First-principles data

| crystal | system | theory | remark | result |
|---|---|---|---|---|
| amorphous HfO₂ with 6.7×10¹⁴ OH/cm² | reaction O-H* + Mo(NtBu)2(NMe2)2 → O-Mo(NtBu)(NHtBu)(NMe2)2* (Mo(NtBu)2(NMe2)2 = bis(tert-butylimido)bis(dimethylamido)molybdenum), surface cell area 2.39 nm² | optB88-vdW//r2SCAN+rVV10 | not checked against measurements; one patch of a glass that a learned potential made | reaction energy before product desorption, relative to the separated reactants -2.08 eV |
| pristine W(110) | reaction Al(iBu)3 → Al(iBu)2* + iBu* (Al(iBu)3 = triisobutylaluminium) at a full inhibitor layer of butanethiol (bound by BuSH → C4H9S* + ½ H2; 6.1 per nm²), less one molecule per cell,, 1.48 nm² supercell, gas pressure 10 Pa | transition-state theory on optB88-vdW//r2SCAN+rVV10 | not checked against measurements; from a constrained structure, not a true saddle; the final products' energy is unknown; the inhibitors move aside, over an unknown barrier; the reference layer relaxed to a lower form; with estimated vibrations | base-10 logarithm of the per-site net rate in s⁻¹ at 150 °C, assuming no competing reactions -73.6; base-10 logarithm of the per-site net rate in s⁻¹ at 250 °C, assuming no competing reactions -60.2; base-10 logarithm of the per-site net rate in s⁻¹ at 350 °C, assuming no competing reactions -51.2 |
| pristine Ru(0001) | tetrakis(dimethylamido)hafnium adsorbed on a full inhibitor layer of 1,3-diisopropylimidazol-2-ylidene (bound by IiPr → C9H15N2* + ½ H2; 1.9 per nm²), less one molecule per cell,, surface cell area 1.57 nm² | transition-state theory on r2SCAN+rVV10 | not checked against measurements; it binds more strongly between the inhibitors; rates may be too high at low temperature; with estimated vibrations | Arrhenius Ea for molecular desorption at 250 °C 1.12 eV; log10(A_des / s⁻¹) for molecular desorption at 250 °C 19.1; common logarithm of k_des in s⁻¹ for the molecularly adsorbed species leaving intact at 150 °C 5.8; common logarithm of k_des in s⁻¹ for the molecularly adsorbed species leaving intact at 250 °C 8.3; common logarithm of k_des in s⁻¹ for the molecularly adsorbed species leaving intact at 350 °C 10.1 |
| clean TiN (100) facet | reaction Ru(tmm)(CO)3 → Ru(tmm)(CO)2* + CO* (Ru(tmm)(CO)3 = tricarbonyl(trimethylenemethane)ruthenium) at a full inhibitor layer of pentanenitrile (bound by BuCN → C5H8N* + ½ H2; 2.8 per nm²), surface cell area 1.78 nm² | optB88-vdW//r2SCAN+rVV10 | not checked against measurements; from a constrained structure, not a true saddle; its electronic state is in doubt | energy barrier with respect to the adsorbed state 1.42 eV |
| amorphous SiO₂ dried to 1.4 free OH per nm², with strained Si atoms exposed | reaction O-H* + Hf(NMe2)4 → O-Hf(NMe2)3* + HNMe2 (Hf(NMe2)4 = tetrakis(dimethylamido)hafnium) at a full inhibitor layer of aniline (bound by aniline → C6H6N* + H*; 1.4 per nm²), 1.45 nm² supercell, gas pressure 10 Pa | transition-state theory on r2SCAN+rVV10 | not checked against measurements; from a constrained structure, not a true saddle; one patch of a glass that a learned potential made; the slab has a lower form; with estimated vibrations | base-10 logarithm of the per-site net rate in s⁻¹ at 150 °C, assuming no competing reactions 4.0; base-10 logarithm of the per-site net rate in s⁻¹ at 250 °C, assuming no competing reactions 4.0; base-10 logarithm of the per-site net rate in s⁻¹ at 350 °C, assuming no competing reactions 3.4 |
| pristine Cu(111) | reaction C8H17S* + H2O → OctSH + OH* at a full inhibitor layer of 1-octanethiol (bound by OctSH → C8H17S* + ½ H2; 6.1 per nm²), 1.48 nm² supercell, gas pressure 10 Pa | transition-state theory on r2SCAN+rVV10 | this method missed its lab check on layers' densities and losses; a higher saddle may lie on the way; a lower path may exist | base-10 logarithm of the per-site net rate in s⁻¹ at 150 °C, assuming no competing reactions -18.8; base-10 logarithm of the per-site net rate in s⁻¹ at 250 °C, assuming no competing reactions -13.5; base-10 logarithm of the per-site net rate in s⁻¹ at 350 °C, assuming no competing reactions -9.9; base-10 logarithm of the per-site net rate in s⁻¹ at 450 °C, assuming no competing reactions -7.5 |